First-principles data

crystal, symmetry, system, functional, result
GaAl2NP2, "P3m1, #156", under biaxial strain of -1% in the (0001) plane, DFT-PBEsol, energy relative to the unstrained structure 2.281 meV per atom; ⟨σ∥⟩ (tension positive) -2.131 GPa
CdGaAsS, "R3m, #160", "+2% (0001) biaxial strain, out-of-plane dimension fixed", DFT-PBEsol, energy relative to the unstrained structure 6.882 meV per atom; ⟨σ∥⟩ (tension positive) 2.777 GPa
Rb2ZnGeSe4, "I-42m, #121", under biaxial strain of -2% in the (100) plane, DFT (r2SCAN), energy relative to the unstrained structure 4.842 meV per atom; ⟨σ∥⟩ (tension positive) -1.402 GPa
ordered Ga0.25Al0.75As, "P-43m, #215", under biaxial strain of -1.5% in the (001) plane, DFT-PBEsol, energy relative to the unstrained structure 3.638 meV per atom; ⟨σ∥⟩ (tension positive) -1.711 GPa
BaSi6N8O, Imm2, -1.2% biaxial strain in the (001) plane, DFT (r2SCAN), energy relative to the unstrained structure 4.887 meV per atom; ⟨σ∥⟩ (tension positive) -5.553 GPa
β-BeO, -, +0.5% [001] uniaxial strain, Tersoff (force field), energy relative to the unstrained structure 0.289 meV per atom; stress along the uniaxial loading direction (positive for tension) 2.327 GPa
Cs4ZnP2, "R-3m, #166", under biaxial strain of -1.6% in the (0001) plane, DFT-PBEsol, energy relative to the unstrained structure 2.273 meV per atom; ⟨σ∥⟩ (tension positive) -0.574 GPa
NaGaO2, "R-3m, #166", under biaxial strain of +3% in the (0001) plane, DFT (LDA), energy relative to the unstrained structure 19.81 meV per atom; ⟨σ∥⟩ (tension positive) 10.21 GPa
β-Ga2O3, -, under biaxial strain of -2% in the (001) plane, GFN1-xTB (tight binding), energy relative to the unstrained structure 7.093 meV per atom; ⟨σ∥⟩ (tension positive) -5.234 GPa
Li2CdGeSe2Te2, "Fmm2, #42", "+2% (010) biaxial strain, out-of-plane dimension fixed", DFT (LDA), energy relative to the unstrained structure 4.704 meV per atom; ⟨σ∥⟩ (tension positive) 1.474 GPa
B4PAs2Sb, "Pmm2, #25", under biaxial strain of -0.5% in the (100) plane, GFN1-xTB (tight binding), energy relative to the unstrained structure 0.763 meV per atom; ⟨σ∥⟩ (tension positive) -1.821 GPa
TaP, "I4_1md, #109", -1.2% [001] uniaxial strain, vdW-DF2, energy relative to the unstrained structure 1.485 meV per atom; stress along the uniaxial loading direction (positive for tension) -2.201 GPa